amorphous Mg44Al34B14Si8 oxide by r2SCAN+rVV10 (remark: a learned potential made the glass) -> electronic dielectric constant 2.68, static dielectric constant 7.99
amorphous Hf58Sr42 oxide by r2SCAN+rVV10 (remark: a learned potential made the glass) -> electronic dielectric constant 3.68, static dielectric constant 15.2
glassy Zn$_{33.1}$Ga$_7$In$_{6.5}$O$_{53.4}$ by r2SCAN+rVV10 (remark: a learned potential made the glass) -> electronic dielectric constant 4.19, static dielectric constant 13.6
amorphous Al65Si16Hf10Zr9 oxide by r2SCAN+rVV10 (remark: a learned potential made the glass) -> electronic dielectric constant 3.07, static dielectric constant 10.2
glassy Hf$_{20.3}$Sr$_{11.5}$Sc$_{6.5}$O$_{61.8}$ by r2SCAN+rVV10 (remark: a learned potential made the glass) -> electronic dielectric constant 3.89, static dielectric constant 17.1
glassy Si:H (56 at.% Si and 44 at.% H, density 1.948 g/cm³) by r2SCAN+rVV10 (remark: a learned potential made the glass) -> electronic dielectric constant 9.31, static dielectric constant 11.6
glassy Hf$_{26.7}$Y$_{5.1}$Zr$_{2.4}$O$_{65.8}$ by r2SCAN+rVV10 (remark: a learned potential made the glass) -> electronic dielectric constant 4.26, static dielectric constant 19.4
glassy Al$_{20.5}$Si$_{13.8}$B$_{7.5}$O$_{35.5}$N$_{22.7}$ by r2SCAN+rVV10 (remark: a learned potential made the glass) -> electronic dielectric constant 3.14, static dielectric constant 7.85
glassy Hf$_{15.2}$Si$_{12.1}$Al$_{7.3}$O$_{65.5}$ by r2SCAN+rVV10 (remark: a learned potential made the glass) -> electronic dielectric constant 3.17, static dielectric constant 10.4
amorphous Si50La21B19P10 oxide by r2SCAN+rVV10 (remark: a learned potential made the glass) -> electronic dielectric constant 2.56, static dielectric constant 7.08
glassy LaHfOxNy (La:Hf = 73:27, O:N = 94:6) by r2SCAN+rVV10 (remark: a learned potential made the glass) -> electronic dielectric constant 4.46, static dielectric constant 24.2
glassy indium-germanium-tellurium (15 at.% In, 21 at.% Ge and 64 at.% Te) by r2SCAN+rVV10 (remark: a learned potential made the glass) -> electronic dielectric constant 15.9, static dielectric constant 30.4
glassy Nb$_{15.1}$Ta$_{13.4}$O$_{71.4}$ by r2SCAN+rVV10 (remark: a learned potential made the glass; the cells have voids) -> electronic dielectric constant 4.20, static dielectric constant 21.1
glassy In$_{15.7}$Zn$_{12.9}$Sn$_{11.7}$O$_{59.8}$ by r2SCAN+rVV10 (remark: a learned potential made the glass) -> electronic dielectric constant 4.42, static dielectric constant 15.7
amorphous Al50Sc50 oxide by r2SCAN+rVV10 (remark: a learned potential made the glass) -> electronic dielectric constant 3.55, static dielectric constant 13.7
glassy Hf$_{24.6}$Lu$_{16.4}$O$_{29.5}$N$_{29.5}$ by r2SCAN+rVV10 (remark: a learned potential made the glass) -> electronic dielectric constant 5.56, static dielectric constant 23.8
glassy germanium-tellurium-selenium (34 at.% Ge, 42 at.% Te and 24 at.% Se) by r2SCAN+rVV10 (remark: a learned potential made the glass) -> electronic dielectric constant 11.9, static dielectric constant 20.1
glassy Hf$_{29.6}$Lu$_{4.4}$O$_{65.9}$ by r2SCAN+rVV10 (remark: a learned potential made the glass) -> electronic dielectric constant 4.37, static dielectric constant 21.5
glassy Si$_{29.6}$Ti$_{2.4}$Al$_{1.7}$O$_{66.4}$ by r2SCAN+rVV10 (remark: a learned potential made the glass) -> electronic dielectric constant 2.29, static dielectric constant 4.36
glassy Ta$_{23.5}$Ge$_{5.9}$O$_{70.6}$ by r2SCAN+rVV10 (remark: a learned potential made the glass) -> electronic dielectric constant 3.97, static dielectric constant 17.7
glassy Al$_{21.5}$Ba$_{10.3}$Hf$_{7.7}$La$_{3.4}$O$_{44.4}$N$_{12.5}$ by r2SCAN+rVV10 (remark: a learned potential made the glass) -> electronic dielectric constant 3.67, static dielectric constant 14.0
glassy Nb$_{21.7}$Ge$_8$O$_{70.3}$ by r2SCAN+rVV10 (remark: a learned potential made the glass) -> electronic dielectric constant 3.86, static dielectric constant 17.9
glassy Zn$_{19.7}$Sn$_{14.4}$Ga$_7$O$_{58.9}$ by r2SCAN+rVV10 (remark: a learned potential made the glass) -> electronic dielectric constant 4.09, static dielectric constant 14.9
amorphous Sn80Si12Al8 oxide by r2SCAN+rVV10 (remark: a learned potential made the glass) -> electronic dielectric constant 3.99, static dielectric constant 13.9